HSE06 with r²SCAN's spin-orbit shift run on SiH/SbI₃ vdW heterojunction finished: calculated lower sheet's gap = 2.42 eV, calculated upper sheet's gap = 2.91 eV
HSE06 with r²SCAN's spin-orbit shift run on MgAl₂S₄/ZrNI vdW heterojunction finished: calculated lower sheet's gap = 1.17 eV, calculated upper sheet's gap = 3.02 eV